Calculated properties

Crystal  System  Theory  Remark  Smallest bonded Ta–N distance [Å]  Longest Ta–N bond length [Å]  Ta–Cl bond length to the adsorbate [Å]
bare cubic TaN(100), distorted  surface Ta atom (bonded to 5 N, and to Cl of the adsorbate; 0.7 Å below the adsorbate-free surface's top heavy atom; one of 2 alike) beside intact adsorbed MoO2Cl2, coverage 0.65 per nm²  r2SCAN+rVV10  the thin slab distorts; the surface is metastable, as it has a lower form  2.14  2.28  2.51